DFT results

## AlB2-type ScB2 (space group No. 191), substitutional tin on the scandium site (Sn(Sc)), 1-in-8 replacement
r2SCAN+SOC results
energy of substitution: 4.94 eV

## WRh3 (space group No. 194), substitutional niobium on the rhodium site (Nb(Rh)), 1-in-18 replacement
hybrid DFT (HSE06) results
energy of substitution: 0.49 eV

## ordered Sn0.125Ge0.25Si0.625 (space group No. 25), substitutional carbon on the germanium site (C(Ge)) (site 2 of 2), 1-in-8 replacement
hybrid DFT (HSE06) results
remark: doubtful: it includes the strain energy of another functional's geometry
energy of substitution: 1.92 eV

## Ti5Sn3 (space group No. 193), substitutional beryllium on the tin site (Be(Sn)), 1-in-12 replacement
DFT-PBEsol results
energy of substitution: 1.25 eV

## TiOBr (space group No. 59), substitutional chlorine on the bromine site (Cl(Br)), 1-in-8 replacement
r2SCAN+D3(BJ) results
remark: doubtful: the cells may differ in a second way, such as a distortion that only some of them made, so their differences needn't come from the stated change
energy of substitution: -0.61 eV

## HfZrTa2Ge2 (space group No. 107), substitutional vanadium on the tantalum site, 1-in-10 replacement
hybrid DFT (HSE06) results
energy of substitution: -0.28 eV

## Ba2TiO4 (space group P21/c), Lu substituting for Ti, 1 in 4
DFT-PBEsol results
energy of substitution: 3.55 eV

## Rb2MoO2S2 (space group C2/c), W substituting for Mo, 1 in 4
r2SCAN+D3(BJ) results
energy of substitution: -0.48 eV

## Nb3Sb2Te5 (space group No. 217), substitutional bismuth on the tellurium site (Bi(Te)) (4-fold site), 1-in-20 replacement
DFT-PBEsol results
energy of substitution: 1.31 eV

## InAsS4 (space group No. 82), substitutional gallium on the indium site (Ga(In)), 1-in-5 replacement
DFT-PBEsol results
energy of substitution: -0.31 eV

## IrNi2AgO6 (space group No. 146), substitutional fluorine on the oxygen site (F(O)) (4-fold site), 1-in-24 replacement
DFT-PBEsol results
remark: doubtful
energy of substitution: -0.72 eV

## ZrNbW4 (space group No. 216), substitutional scandium on the zirconium site (Sc(Zr)), 1-in-4 replacement
hybrid DFT (HSE06) results
energy of substitution: 0.23 eV

## Ni6HfGe4 (space group No. 187), substitutional copper on the nickel site (Cu(Ni)) (11-fold site), 1-in-18 replacement
DFT (r2SCAN) results
energy of substitution: 0.66 eV

## Hf4ZrCN4 (space group No. 107), substitutional arsenic on the nitrogen site (As(N)) (site 1 of 4), 1-in-20 replacement
r2SCAN+D3(BJ)-ATM results
remark: doubtful: it includes the strain energy of another functional's geometry
energy of substitution: 5.04 eV

## USbTe (space group No. 129), substitutional bismuth on the tellurium site (Bi(Te)), 1-in-8 replacement
DFT-PBEsol results
energy of substitution: 1.30 eV

## IrCoCuSi (space group No. 216), substitutional gold on the copper site (Au(Cu)), 1-in-8 replacement
r2SCAN+rVV10+SOC results
energy of substitution: 2.07 eV

## Si2N2O (space group Cmc21), In substituting for Si, 1 in 16
DFT-PBEsol results
energy of substitution: 6.11 eV

## SnS2 (space group I41/amd), Ta substituting for Sn, 1 in 8
DFT-PBEsol results
remark: doubtful
energy of substitution: -1.30 eV

## chalcopyrite ZnSiP2 (space group No. 122), substitutional germanium on the silicon site (Ge(Si)), 1-in-8 replacement
hybrid DFT (HSE06) results
remark: doubtful: it includes the strain energy of another functional's geometry
energy of substitution: 0.46 eV

## L10 CoPt (space group No. 123), substitutional scandium on the cobalt site (Sc(Co)), 1-in-16 replacement
DFT-PBEsol results
energy of substitution: -2.38 eV

## Ba2AgAu4Sb3 (space group No. 21), substitutional zinc on the gold site (Zn(Au)) (site 3 of 3), 1-in-12 replacement
DFT-PBEsol results
energy of substitution: 0.43 eV

## Cs2ScCl5 (space group No. 123), substitutional hafnium on the scandium site (Hf(Sc)), 1-in-4 replacement
vdW-DF2 results
remark: doubtful: it includes the strain energy of another functional's geometry
energy of substitution: 2.35 eV

## Zr6PdBi2 (space group P31m), Pb substituting for Bi, 1 in 6
SevenNet-l3i5 (machine-learned potential) results
energy of substitution: 0.44 eV

## TiPd2Zn (space group No. 139), substitutional zirconium on the titanium site (Zr(Ti)), 1-in-8 replacement
DFT (r2SCAN) results
energy of substitution: -0.12 eV